RPBE-D3//r2SCAN+rVV10 run on HfI₄ adsorbed on the hydroxylated (0001) surface of α-Al₂O₃, with 15.3 bridging OH groups per nm², non-dissociative adsorption, θ = 0.73 nm⁻² (remark: not checked against measurements) finished: E_ads (negative for stable adsorption) = -2.45 eV
r²SCAN run on Cu impurity at the (101̄1) symmetric tilt boundary with [12̄10] tilt axis in hexagonal close-packed Ru, solute replacing Ru at 1.9 Å from the GB plane, coverage of 1 atom per 0.66 nm² (remark: this method missed its lab check) finished: E_seg relative to a substitutional site in bulk Ru (negative if bound) = -0.21 eV
LDA run on HfO₂ (polar orthorhombic Pca2₁) doped with Sc on 6.25% of the cation sublattice and charge-balanced by vacancies on 1.56% of O sites, (111) layer biaxially strained by -1%, one Hf₃₀Sc₂O₆₃ quasirandom cell, no configurational averaging (remark: not checked against measurements) finished: ⟨ε^S⟩, static relative permittivity = 20.4, out-of-plane static relative permittivity of the film, strain-clamped = 20.8, average high-frequency dielectric constant ε_∞ = 5.13, long-axis (a) static dielectric constant, strain-clamped = 18.3, static dielectric constant along b at fixed strain = 21.9, static relative permittivity ε_r along the polar c-axis at constant strain = 20.9
PBEsol + Boltzmann transport with a constant mean free path run on CsCl-type RuZr, after r2SCAN structural relaxation (remark: not checked against measurements) finished: transverse orbital magnetoresistance Δρ/ρ at Bλ = 100 T nm (averaged over three axes) = 0.96 %, transverse orbital magnetoresistance Δρ/ρ at Bλ = 1000 T nm (averaged over three axes) = 33 %, orbital Δρ/ρ (B ∥ I, three-axis average, Bℓ = 100 T nm) = 0.057 %, orbital Δρ/ρ (B ∥ I, three-axis average, Bℓ = 1000 T nm) = 1.1 %
r2SCAN+rVV10 run on BuPO3H2 adsorbed on Si(100)-(2×1), with one OH and one H on each dimer, and every OH on the same side of the row, non-dissociative adsorption, θ = 0.42 nm⁻² finished: surface distortion energy = 0.25 eV, adsorbate preparation energy = 0.16 eV, interaction energy of adsorbate and substrate frozen in their adsorbed geometries = -1.60 eV, change in nonlocal dispersion energy on adsorption = -0.38 eV
scalar-relativistic MP2 run on two-atom system of uncharged Li and Fe in free space, lowest electronic state found, head-on collision, vs. center-of-mass energy (remark: not checked against measurements) finished: r_min at 1000 eV = 0.2591 Å, r_min at 3000 eV = 0.1491 Å
r2SCAN+rVV10 run on wurtzite CdSe, Bᵢ defect finished: boron Bader net charge at a total defect charge of +3 = 0.87 e, boron Bader net charge at a total defect charge of +1 = 0.57 e, boron Bader net charge at a total defect charge of 0 = 0.26 e
ωB97X-D3(BJ) run on gaseous Mn(CO)5, name: pentacarbonylmanganese finished: zero-point energy E_ZP = 1.160 eV
HSE06 (partly with r2SCAN force constants) + T-matrix and Boltzmann transport run on zinc-blende BP (space group F4̄3m, no. 216), Ge_P defect, charge state -1, free-carrier scattering neglected (remark: the same calculation in r2SCAN missed its lab check on dopants that give free carriers) finished: critical defect concentration for a 10% drop in κ_L at room temperature = 2.2e+18 per cm³, critical defect concentration for a 50% drop in κ_L at room temperature = 5e+19 per cm³
scalar-relativistic PBE0 run on two-atom system of uncharged F and Ar in free space, lowest electronic state found, head-on collision, vs. center-of-mass energy (remark: not checked against measurements) finished: r_min at 1 eV = 1.793 Å, r_min at 3 eV = 1.562 Å, r_min at 10 eV = 1.263 Å, r_min at 30 eV = 0.999 Å, r_min at 100 eV = 0.764 Å, r_min at 300 eV = 0.571 Å
PBE0-D3(BJ)//ωB97X-D3(BJ) run on reactant complex (Mo(CO)₅ + Si(NH₂)(OSiH₃)₃ → MoH(NHSi(OSiH₃)₃)(CO)₅, gas phase), singlet; second reactant: a molecular model of an amino group on oxide; surface modeled: silicon oxynitride (remark: not checked against measurements) finished: enthalpy relative to the separated reactants at 298 K = -122.1 kJ/mol
LAK on r2SCAN geometries run on Si₃Ge (space group P-4m2) in which Sb replaces 2.08% of the Ge atoms (2.5×10²⁰ cm⁻³), ordered alloy, neutral dopants in a periodic supercell, undoped r2SCAN lattice parameters, without SOC (remark: the same calculation in HSE06 missed its lab check) finished: optical mass m_opt of the unperturbed host bands filled to the same electron concentration = 0.450 m₀, bare plasma energy for the same number of electrons in the rigid bands of the undoped host = 0.877 eV
HSE06 run on baddeleyite-type HfO2, hafnium-site technetium, total magnetic moment 2 μB for q = +1 and 3 μB for q = 0 (remark: the host also self-traps holes; such barriers missed their lab check, and real ones can be far lower) finished: Marcus barrier for hole capture in charge state 0 = 0.04 eV
r²SCAN run on Al at the coincidence interface of Cu(111) with Ru(0001), substituting on the most open Cu site, one solute atom per 0.72 nm², matched at 13:12 surface cells, rotated by 16.1°, Ru strained by -2.7% and -2.7% (remark: not checked against measurements; an idealized interface, with no sites tried inside the Ru) finished: E_seg relative to a substitutional site in bulk Cu (negative if bound) = -0.23 eV
r²SCAN run on wurtzite-type GaN doped with magnesium on 4.17% of the cation sites and oxygen on 4.17% of the anion sites, cell and ions relaxed to zero stress, single Ga₄₆Mg₂N₄₆O₂ SQS cell (remark: the same calculation in r2SCAN+rVV10 missed its lab check) finished: ion-clamped dielectric constant perpendicular to c = 5.28, optical dielectric constant along the c-axis = 5.43
r2SCAN+rVV10 run on zinc blende GaN co-doped with 4.17% Ca and 4.17% Hf on the cation sites, cell and ions relaxed to zero stress, single Ga₄₄Ca₂Hf₂N₄₈ SQS cell finished: volume per cation site = 23.37 Å³
LDA on r2SCAN+rVV10 geometries run on a shorted capacitor of polar (Pca21) Hf0.5Zr0.5O2 (111) between Ru(0001) electrodes, 6 cation planes thick, ordered alloy, hcp Ru strained to fit the film, abrupt single-domain model, polarization counted from cubic fluorite, with Nb in place of all the outermost cations and 1/2 O added for each outermost cation at its top interface, polarized away from the top interface (remark: the same calculation in HSE06 missed its lab check) finished: Φ_n (P pointing away from the interface) = 1.20 eV, Schottky barrier for electrons Φ_Bn (P toward the contact) = 1.70 eV, p-type SBH (polarization away from the interface) = 2.75 eV, Φ_p (P pointing toward the interface) = 2.25 eV
PBEsol run on Hf₀.₅Zr₀.₅O₂:Mg (3.12 cat%) in the monoclinic P21/c phase with compensating V_O on 1.56% of sites, epitaxially strained to the (111) plane of the polar phase at +3% biaxial strain, in its own lowest-energy orientation, single Zr₁₆Hf₁₅MgO₆₃ SQS (remark: not checked against measurements) finished: pseudocubic short-axis length = 4.975 Å, pseudocubic lattice parameter b_pc, with a_pc ≤ b_pc ≤ c_pc = 5.133 Å, long-axis lattice parameter of the pseudocubic cell = 5.336 Å
PBE0-D3(BJ)//ωB97X-D3(BJ) run on dissociative electron capture by Co(SiCl₃) to form Co + SiCl₃⁻ in the gas phase (remark: not checked against measurements) finished: reaction threshold energy from thermochemistry at 0 K = -0.20 eV
rev-vdW-DF2//r2SCAN+rVV10 run on amorphous Si3N4 with 4.3 NH2 and 4.3 NH per nm², reaction [C2F3O2]* + Ru(EtCp)2 → EtCp* + [C2F3O2]Ru(EtCp) (Ru(EtCp)2 = bis(ethylcyclopentadienyl)ruthenium) at a full inhibitor layer of CF3COOH (bound by CF3COOH + NH2* → C2O2F3* + NH3; 3.4 per nm²), 1.16 nm² cell (remark: not checked against measurements; a structure isn't fully relaxed; from a constrained structure, not a true saddle; its edge-sharing tetrahedra may be unusually reactive; one patch of a glass that a learned potential made; other bonds change too; the slab has a lower form) finished: saddle-point energy relative to the isolated reactants = 5.20 eV, E_a from the adsorbed state = 5.77 eV
ωB97M-V with measured sublimation enthalpies run on the reaction 1/2 [RhCl(CO)2]2(g) + 1/3 NH3(g) → Rh(s) + 2 CO(g) + 1/6 N2(g) + HCl(g) (remark: this method missed its lab check) finished: Δ_rH(298 K) = 0.71 eV
RPBE-D3//r2SCAN+rVV10 run on AlMe2Cl adsorbed on bare 4H-SiC(11-20), non-dissociative adsorption, θ = 0.93 nm⁻² (remark: the same calculation in r2SCAN+rVV10 missed its lab check; counts from the monomer, though the vapour can be largely dimers) finished: E_ads (negative for stable adsorption) = -3.02 eV
RPBE//rev-vdW-DF2 run on reaction BC* → B* + C* on Al-terminated γ-TiAl(110) (remark: not checked against measurements) finished: ΔE_r (each adsorbed species calculated separately) = 0.63 eV
r²SCAN run on amorphous InGaZnO4 of low density (5.24 g/cm³), Ga atom (bonded to 4 O; 3.98 Å from the defect) at interstitial H (charge -1; as a hydroxyl; nearest metals Zn at 2.4 Å, Zn at 2.4 Å, Ga at 2.7 Å, In at 3.0 Å and Zn at 3.4 Å) (remark: such values missed their lab check; a learned potential made the glass; metals trap two of the electrons, and in HSE06 such forms are almost never as stable as charge +1; includes a lasting rearrangement of the glass) finished: nuclear quadrupole coupling constant C_Q of ⁷¹Ga = -16.7 MHz, EFG asymmetry parameter η = 0.88